{"compound": "Ga2Al2SrBaO8", "space_group": "P-3", "method": "r²SCAN", "remark": "doubtful: the cell and its end members may not have kept one structure", "mixing energy relative to BaSrAl4O8 and BaSrGa4O8 in the P-31m structure [meV atom⁻¹]": 0.502}
{"compound": "lithium lanthanum aluminum oxide (Li2LaAlO4)", "space_group": "I-42m", "method": "PBEsol", "elastic Debye temperature θ_D [K]": 517.8}
{"compound": "Sc4C2SbAs", "space_group": "P-6m2", "method": "optB88-vdW", "ΔH_f [eV/atom]": -0.93}
{"compound": "In4GaP4Sb", "space_group": "Imm2", "method": "PBEsol", "remark": "without LO-TO splitting", "top zone-centre optical mode [cm^-1]": 325}
{"compound": "Nb-Pd compound NbPd2", "space_group": "Immm", "method": "PET-OMat-S (machine-learned potential)", "remark": "without LO-TO splitting", "top zone-centre optical mode [cm^-1]": 186}
{"compound": "Nb6C2ON3", "space_group": "Cm", "system": "biaxially strained by -1.2% in the (001) plane", "method": "r²SCAN", "remark": "without LO-TO splitting", "top zone-centre optical mode [cm^-1]": 734}
{"compound": "Pd-Pt-Ag compound Pd4PtAg4", "space_group": "I4/mmm", "system": "uniaxial strain ε = -2% along [001]", "method": "EAM (force field)", "strain energy per atom [meV atom⁻¹]": 1.350, "applied uniaxial stress (σ > 0 for tension) [GPa]": -1.331}
{"compound": "Ni-Au compound Ni4Au", "space_group": "R-3m", "method": "EAM (force field)", "cell volume per atom [A^3/atom]": 12.4}